the Y$_{2}$O$_{3}$ (110)/GaSb (110) interface was studied in r2SCAN+rVV10, where its ideal work of separation (W$_{sep}$) equals 0.56 J/m2, its shortest nearest-neighbor distance across the interface equals 1.88 Å and its interfacial dipole shift equals -1.36 eV.
the interface between In (101) and K-terminated KMgF$_{3}$ (001) (cubic perovskite type) was studied in r2SCAN+rVV10 (remark: this method failed a lab check: a work of adhesion's change between two substrates), where its separation work equals 0.23 J/m2, its work of adhesion (limited to the metal's work of cohesion) equals 0.23 J/m2 and its angle of contact equals 124 degrees.
Within r2SCAN+rVV10, the In (110)/CaMg$_{2}$Bi$_{2}$ (0001) interface (remark: this method failed a lab check: work of separation) is found to have an ideal work of separation (W$_{sep}$) of 0.73 J/m2.
Within r2SCAN+rVV10, the interface between Co (0001) and TiO$_{2}$ (100) (rutile structure) (remark: this method failed a lab check: a work of adhesion's change between two substrates) is found to have a separation work of 1.11 J/m2, a work of adhesion (limited to the metal's work of cohesion) of 1.11 J/m2 and an angle of contact of 124 degrees.
Within r2SCAN+rVV10, the Cu$_{2}$CdGeS$_{4}$ (010)/Bi$_{2}$Te$_{2}$Se (0001) interface is found to have an ideal work of separation (W$_{sep}$) of 0.27 J/m2, a shortest nearest-neighbor distance across the interface of 3.48 Å and an interfacial dipole shift of 0.06 eV.
the orthorhombic perovskite BaTiO$_{3}$ (010)/SnO (001) interface was studied in r2SCAN+rVV10, where its ideal work of separation (W$_{sep}$) equals 0.37 J/m2, its shortest nearest-neighbor distance across the interface equals 3.27 Å and its interfacial dipole shift equals -0.24 eV.
Within r2SCAN+rVV10, the triclinic HfZrO$_{4}$ (101) [baddeleyite (-101)]/Te$_{2}$O$_{5}$ (001) interface is found to have an ideal work of separation (W$_{sep}$) of 1.28 J/m2, a shortest nearest-neighbor distance across the interface of 1.94 Å and an interfacial dipole shift of -1.36 eV.
the MgAl$_{2}$Se$_{4}$ (0001)/ScAlN$_{2}$ (010) [wurtzite (10-10)] interface was studied in r2SCAN+rVV10, where its ideal work of separation (W$_{sep}$) equals 0.49 J/m2, its shortest nearest-neighbor distance across the interface equals 3.14 Å and its interfacial dipole shift equals 0.02 eV.
Within r2SCAN+rVV10, the interface between Tl (0001) and TiSi-terminated Ti$_{5}$Si$_{3}$ (10−11) (Mn5Si3 type) is found to have a separation work of 1.62 J/m2, a work of adhesion (limited to the metal's work of cohesion) of 0.94 J/m2, an angle of contact of 0 degrees and an interface distance d$_{int}$ of 1.67 Å.
the P$_{2}$O$_{5}$ (100)/cubic SrZrO$_{3}$ (110) interface was studied in r2SCAN+rVV10, where its ideal work of separation (W$_{sep}$) equals 1.38 J/m2, its shortest nearest-neighbor distance across the interface equals 1.50 Å and its interfacial dipole shift equals 1.53 eV.
Within r2SCAN+rVV10, the Zr$_{3}$GeO$_{8}$ (001)/CsAuCl$_{3}$ (001) interface is found to have an ideal work of separation (W$_{sep}$) of 0.29 J/m2, a shortest nearest-neighbor distance across the interface of 2.94 Å and an interfacial dipole shift of 1.42 eV.
Within r2SCAN+rVV10, the AgGaTe$_{2}$ (101)/PbS (111) interface is found to have an ideal work of separation (W$_{sep}$) of 0.48 J/m2, a shortest nearest-neighbor distance across the interface of 2.45 Å and an interfacial dipole shift of 1.07 eV.
Within r2SCAN+rVV10, the ZrB$_{2}$ (10-11)/MgF$_{2}$ (110) interface (remark: this method failed a lab check: work of separation) is found to have an ideal work of separation (W$_{sep}$) of 0.57 J/m2.
the AlAs (110)/Ca$_{3}$WO$_{6}$ (10-1) interface was studied in r2SCAN+rVV10, where its ideal work of separation (W$_{sep}$) equals 1.82 J/m2, its shortest nearest-neighbor distance across the interface equals 1.76 Å and its interfacial dipole shift equals 1.76 eV.
the WN (10-10)/TaBO$_{4}$ (110) interface was studied in r2SCAN+rVV10 (remark: this method failed a lab check: work of separation), where its ideal work of separation (W$_{sep}$) equals 0.39 J/m2.
Within r2SCAN+rVV10, the RuAl (111)/SnS$_{2}$ (0001) interface (remark: this method failed a lab check: work of separation) is found to have an ideal work of separation (W$_{sep}$) of 2.27 J/m2.
P63/mmc Ti2AlN(10-10) on F-43m AlSb(110) was studied in r2SCAN+rVV10 (remark: this method failed a lab check: work of separation), where its ideal work of separation (W$_{sep}$) equals 1.06 J/m2.
the BaMg$_{2}$Sb$_{2}$ (10-11)/LuNbO$_{4}$ (110) interface was studied in r2SCAN+rVV10, where its ideal work of separation (W$_{sep}$) equals 1.06 J/m2, its shortest nearest-neighbor distance across the interface equals 2.03 Å and its interfacial dipole shift equals 1.37 eV.
the InGaAs$_{2}$ (100) [zincblende (110)]/HfSe$_{2}$ (0001) interface was studied in r2SCAN+rVV10, where its ideal work of separation (W$_{sep}$) equals 0.24 J/m2, its shortest nearest-neighbor distance across the interface equals 3.27 Å and its interfacial dipole shift equals -0.26 eV.
the Na$_{4}$OI$_{2}$ (001)/La$_{4}$O$_{4}$Se$_{3}$ (110) interface was studied in r2SCAN+rVV10, where its ideal work of separation (W$_{sep}$) equals 0.45 J/m2, its shortest nearest-neighbor distance across the interface equals 2.25 Å and its interfacial dipole shift equals -0.08 eV.
Fm-3m TbAs(100) on F-43m GaP(110) was studied in r2SCAN+rVV10 (remark: this method failed a lab check: work of separation), where its ideal work of separation (W$_{sep}$) equals 0.62 J/m2.
the interface between Ir (111) and SiC (110) (zinc blende structure) was studied in r2SCAN+rVV10 (remark: this method failed its lab check), where its separation work equals 3.69 J/m2, its work of adhesion (limited to the metal's work of cohesion) equals 3.69 J/m2 and its angle of contact equals 74 degrees.
the Ta$_{2}$N (0001)/TaB$_{2}$ (0001) interface was studied in r2SCAN+rVV10, where its ideal work of separation (W$_{sep}$) equals 7.47 J/m2, its shortest nearest-neighbor distance across the interface equals 2.37 Å and its V$_{CPD}$ equals -1.44 eV.
Within r2SCAN+rVV10, I-42m Zr3GeO8(001) on R-3 SbI3(10-11) is found to have an ideal work of separation (W$_{sep}$) of 0.41 J/m2, a shortest nearest-neighbor distance across the interface of 2.04 Å and an interfacial dipole shift of -0.27 eV.
Pca21 ZrO2(100) on R-3 BaSnF6(10-10) was studied in r2SCAN+rVV10, where its ideal work of separation (W$_{sep}$) equals 1.19 J/m2, its shortest nearest-neighbor distance across the interface equals 2.04 Å and its interfacial dipole shift equals 0.60 eV.
2L-SnP$_{2}$S$_{6}$ was studied in r2SCAN+rVV10 (remark: this method failed a lab check: work of separation), where its work of adhesion (W$_{ad}$) equals 0.242 J/m2.
the MoSi$_{2}$ (101)/PtSi (011) interface was studied in r2SCAN+rVV10, where its ideal work of separation (W$_{sep}$) equals 2.50 J/m2, its shortest nearest-neighbor distance across the interface equals 2.23 Å and its V$_{CPD}$ equals 0.11 eV.
the zinc-blende BN (110)/AlP (110) interface was studied in r2SCAN+rVV10, where its ideal work of separation (W$_{sep}$) equals 0.57 J/m2, its shortest nearest-neighbor distance across the interface equals 1.99 Å and its interfacial dipole shift equals 0.13 eV.
the KAgO (110)/CsS (101) interface was studied in r2SCAN+rVV10, where its ideal work of separation (W$_{sep}$) equals 0.35 J/m2, its shortest nearest-neighbor distance across the interface equals 2.84 Å and its interfacial dipole shift equals 0.77 eV.
Fd-3m LiZn(100) on I41/a HfGeO4(001) was studied in r2SCAN+rVV10 (remark: this method failed a lab check: work of separation), where its ideal work of separation (W$_{sep}$) equals 1.14 J/m2.
Fm-3m CaF2(111) on P63/mmc MoS2(0001) was studied in r2SCAN+rVV10, where its ideal work of separation (W$_{sep}$) equals 0.25 J/m2, its shortest nearest-neighbor distance across the interface equals 3.01 Å and its interfacial dipole shift equals 0.13 eV.
Within r2SCAN+rVV10, the Nb$_{3}$Ge (100)/ZnP$_{2}$ (001) interface (remark: this method failed a lab check: work of separation) is found to have an ideal work of separation (W$_{sep}$) of 2.76 J/m2.